Sc3Rh2In4 (P-6), Cd substituting for In (12-fold site), 1 in 12
functional: r²SCAN+SOC
density of states within about 0.4 eV of the Fermi level: 0.515 states/eV per atom

Ca6Au5Cu (Cmmm), neutral Au vacancy (site 3 of 3), 36-atom cell, from the pure elements
functional: WC
remark: doubtful: it includes the strain energy of another functional's geometry
defect formation energy: 1.53 eV

rhombohedral Sc4Ag2CuAl (11-20) (No. 166), 4.7 Å film
functional: r2SCAN
mean distance to the nearest neighbour: 2.721 Å
distance between the film's outermost nuclei: 2.571 Å
shortest distance between two atoms: 2.612 Å

monoclinic BaGe6 (No. 11), Cs substituting for Ba, 1 in 4
functional: rev-vdW-DF2
density of states within about 0.4 eV of the Fermi level: 0.341 states/eV per atom

monoclinic CsSnSb (No. 12), neutral Sb vacancy, 36-atom cell
functional: r²SCAN+SOC
density of states within about 0.4 eV of the Fermi level: 0.186 states/eV per atom

triclinic LiHAlPO5 (No. 2), Si substituting for Al (site 1 of 2), 1 in 4
functional: r2SCAN
net spin moment of the cell: 1 μB
largest spin moment on one atom: 0.339 μB

BaCa2La3Ge3Sn3 (C2)
functional: r²SCAN+D3(BJ)
energy of formation: -0.79 eV/atom

monoclinic Bi2InS4Cl (010) (No. 12), 5.8 Å film
functional: r²SCAN+rVV10
computed smallest direct gap: 1.540 eV

tetragonal Zr2TiO6 (No. 136)
functional: HSE06
volume: 11.9 Å³/atom

trigonal FeCo4Ni (No. 156)
functional: PBEsol
energy of formation: 0.03 eV/atom

tetragonal GeSiC (110) (No. 109), 5.9 Å film
functional: PBEsol
computed band gap: 0.00 eV

cubic Fe3Ge (No. 223), neutral antisite Fe on the Ge sublattice, 32-atom cell, Ge-rich
functional: SevenNet-l3i5 (machine-learned potential)
defect formation energy: 0.94 eV

orthorhombic Zn2SiGeAs4 (No. 40)
functional: r2SCAN
density of states within about 0.4 eV of the Fermi level: 0.089 states/eV per atom
energy of mixing from ZnGeAs2 and ZnSiAs2 in the Ama2 structure: -7.454 meV/atom

BaHfS3 (R-3c), neutral Ba vacancy, 30-atom cell
functional: LDA
largest spin moment on one atom: 0.000 μB

tetragonal La2Co3NiSi4 (No. 115), neutral Co vacancy (site 3 of 3), 30-atom cell
functional: r2SCAN
mean outward shift of the defect site's first shell of neighbours: -0.036 Å
largest shift of a host atom: 0.074 Å

monoclinic Rh3Pt5 (No. 5), neutral antisite Rh on the Pt sublattice (next to 4 Pt and 8 Rh), 32-atom cell, Pt-rich
functional: HSE06
remark: doubtful: it includes the strain energy of another functional's geometry
defect formation energy: -0.06 eV

CaMnCl6, nanosheet
functional: PBEsol+DMFT
largest lasting moment of a d shell in the paramagnet: 3.198 μB
largest instantaneous moment of a d shell: 3.413 μB

tetragonal La2TiIr3Si4 (No. 115), neutral Si vacancy (site 3 of 3), 30-atom cell, from the pure elements
functional: rev-vdW-DF2
remark: doubtful: it includes the strain energy of another functional's geometry
defect formation energy: 2.57 eV

hexagonal Ti6CoSb2 (No. 189), neutral antisite Sb on the Ti sublattice (14-fold site), 27-atom cell, from the pure elements
functional: MS1
remark: doubtful: it includes the strain energy of another functional's geometry
defect formation energy: 0.54 eV

hexagonal NaICl2 (10-10) (No. 194), 11.4 Å film
functional: vdW-DF3-opt2
remark: doubtful: it includes the strain energy of another functional's geometry
surface energy: 0.16 J/m2

monoclinic SrPdIn3Ga (No. 8)
functional: r2SCAN
mean distance from In to its nearest neighbour: 2.830 Å
mean distance from Ga to its nearest neighbour: 2.566 Å

M-yttrium tantalate (No. 15), K substituting for Y, 1 in 8
functional: r²SCAN+D3(BJ)-ATM
net spin moment of the cell: 2 μB
largest spin moment on one atom: 0.599 μB

LaIr2B2C (I4/mmm), (100) surface, 7.7 Å film
functional: HSE06
remark: doubtful
work function: 3.96 eV

YLuSc2O6 (R3), neutral Lu vacancy, 40-atom cell
functional: PBEsol
net spin moment of the cell: 3 μB
largest spin moment on one atom: 0.433 μB

orthorhombic AgCuF3 (No. 62)
functional: PBEsol
lattice constant a: 5.542 Å
lattice constant b: 7.886 Å
lattice constant c: 5.523 Å
density: 6.284 g/cm³
mean distance to the nearest neighbour: 2.085 Å

hexagonal Sc3Pd2Al3Si (10-10) (No. 189), 12.2 Å film
functional: WC
density of states within about 0.2 eV of the Fermi level: 0.535 states/eV per atom

tetragonal Nb2Co2GaSb (110) (No. 122), 8.2 Å film
functional: HLE16
computed band gap: 0.00 eV

monoclinic CuAgSnS2Se (No. 4)
functional: r2SCAN
remark: doubtful: the gap is so narrow that the bands may be crossed or inverted
computed band gap: 0.11 eV

CoTeI (C2/m), sheet, 2 layers
functional: HSEsol
computed band gap: 1.35 eV

Zr5Ti3N8 (P2/m), neutral Ti-on-Zr antisite (site 3 of 3), 32-atom cell, from the pure elements
functional: r²SCAN+SOC
remark: doubtful: it includes the strain energy of another functional's geometry
defect formation energy: 0.21 eV

Pd8Te, slab model of the (110) surface, about 12 Å thick, with Ni for the outermost Pd
functional: HSE06
density of states within about 0.2 eV of the Fermi level: 0.355 states/eV per atom
spin polarisation near the Fermi level: 2.74 %
largest spin moment on one atom: 1.002 μB

Zr5TiN6 (P-3m1), neutral N vacancy (site 2 of 3), 36-atom cell, from the pure elements
functional: PBEsol
defect formation energy: 2.98 eV